First-principles data

## LuYAg6 in R-3m
PBE results
N(E) within ~0.2 eV of E$_F$: 0.557 states/eV per atom

## SeTeV, freestanding sheet
PBE results
N(E) within ~0.2 eV of E$_F$: 0.301 states/eV per atom
spin polarization near E$_F$: -18.57 %
highest spin magnetic moment among all atomic sites: 0.866 μ_B

## CGe$_2$Si in P$\bar{4}$m2, tetragonal, biaxially strained by -1% in the (100) plane
PBEsol results
N(E) within ~0.2 eV of E$_F$: 0.072 states/eV per atom
energy relative to the unstrained structure: 2.382 meV per atom
average in-plane stress (tensile positive): -2.262 GPa

## MnMoP$_2$ in P$\bar{3}$m1, trigonal
WC results
N(E) within ~0.2 eV of E$_F$: 0.474 states/eV per atom
⟨v$_F$⟩: 3.953 10⁵ m/s
spin polarization near E$_F$: -2.90 %
highest spin magnetic moment among all atomic sites: 1.488 μ_B

## ordered W$_{0.5}$Mo$_{0.5}$Ru$_3$ in P$\bar{6}$m2, hexagonal, biaxially strained by +2% in the (0001) plane
LDA results
N(E) within ~0.2 eV of E$_F$: 1.016 states/eV per atom

## Li2AgHF2 in P-3m1, -1.5% biaxial strain in the (0001) plane
PBEsol results
remark: doubtful
N(E) within ~0.2 eV of E$_F$: 0.083 states/eV per atom

## FeCoPt2 in Fm-3m
revPBE results
remark: not the ground state
N(E) within ~0.2 eV of E$_F$: 1.376 states/eV per atom
⟨v$_F$⟩: 2.612 10⁵ m/s
spin polarization near E$_F$: -82.37 %
highest spin magnetic moment among all atomic sites: 3.219 μ_B

## NiPtSi$_2$ in Pmn2$_1$, orthorhombic, lattice parameters set to PtPdSi$_2$ values
TPSS results
N(E) within ~0.2 eV of E$_F$: 0.322 states/eV per atom

## PtPdSi2 in Pmc21
r²SCAN results
N(E) within ~0.2 eV of E$_F$: 0.225 states/eV per atom

## As$_3$Sn$_5$ in R3m, rhombohedral
r2SCAN+rVV10 results
N(E) within ~0.2 eV of E$_F$: 0.512 states/eV per atom

## PdIn in Pm-3m, at 7.5 GPa
rSCAN results
N(E) within ~0.2 eV of E$_F$: 0.298 states/eV per atom
⟨v$_F$⟩: 11.93 10⁵ m/s

## NbMoCo2 in Cmmm
LDA results
N(E) within ~0.2 eV of E$_F$: 0.928 states/eV per atom
⟨v$_F$⟩: 4.089 10⁵ m/s

## AgCuIn4 in I422
PBEsol results
N(E) within ~0.2 eV of E$_F$: 0.386 states/eV per atom

## ordered In$_{0.5}$Ga$_{0.5}$As in R$\bar{3}$m, rhombohedral, under biaxial strain of +1.6% in the (0001) plane, other dimensions fixed
PBE+D4 results
N(E) within ~0.2 eV of E$_F$: 0.560 states/eV per atom
⟨v$_F$⟩: 7.654 10⁵ m/s
energy relative to the unstrained structure: 5.224 meV per atom
average in-plane stress (tensile positive): 2.345 GPa

## HfS$_5$SeTa$_2$ in P3m1, trigonal
r2SCAN+rVV10 results
N(E) within ~0.2 eV of E$_F$: 0.418 states/eV per atom

## CuPt in P$\bar{6}$m2, hexagonal
PBEsol results
N(E) within ~0.2 eV of E$_F$: 0.413 states/eV per atom
⟨v$_F$⟩: 7.523 10⁵ m/s

## Pb2BiPS6 in C2/m
LDA results
remark: doubtful: the average over energy may be far from the value at the Fermi level itself, and can even change the other way
N(E) within ~0.2 eV of E$_F$: 0.279 states/eV per atom

## NiP$_2$Zr in P4/nmm, tetragonal
PBEsol results
N(E) within ~0.2 eV of E$_F$: 0.401 states/eV per atom

## Ge$_2$Si$_2$VW in Amm2, orthorhombic
PBE results
N(E) within ~0.2 eV of E$_F$: 0.356 states/eV per atom

## ordered Cs$_{0.25}$K$_{0.75}$ in Fm$\bar{3}$m, cubic
PBE results
N(E) within ~0.2 eV of E$_F$: 0.922 states/eV per atom

## Co$_3$NiSi$_4$ in R3, rhombohedral, biaxially strained by +3% in the (0001) plane
PBE results
N(E) within ~0.2 eV of E$_F$: 0.408 states/eV per atom
average in-plane stress (tensile positive): 10.67 GPa

## AuSn$_4$ in Ccce, orthorhombic, +2.4% axial strain in the [001] direction
rSCAN results
N(E) within ~0.2 eV of E$_F$: 0.400 states/eV per atom

## CrFe4 in C2/m, +3.6% uniaxial strain along [001]
PBEsol results
remark: doubtful
N(E) within ~0.2 eV of E$_F$: 0.840 states/eV per atom
spin polarization near E$_F$: 25.65 %
highest spin magnetic moment among all atomic sites: 2.273 μ_B
energy relative to the unstrained structure: 13.93 meV per atom
tension-positive uniaxial stress: 11.03 GPa

## InYZn in Imma, orthorhombic, +3% axial strain in the [010] direction
PBE results
N(E) within ~0.2 eV of E$_F$: 0.797 states/eV per atom
energy relative to the unstrained structure: 4.632 meV per atom
tension-positive uniaxial stress: 2.634 GPa